Simulation summary

DFT (PBEsol) gives a neutral V_Ga center in SrGa2Se2Te2 (Cccm, no. 66) (periodic cell with 28 atoms) a mean outward displacement of first-shell atoms from the defect site of -0.167 Å and a maximum change in position of a host atom of 0.642 Å.